Ga7BAs4Sb4 in Amm2, #38 by HSE06 hybrid DFT => calculated widest gap near the Fermi level 0.774 eV, calculated gap between filled and empty levels 0.774 eV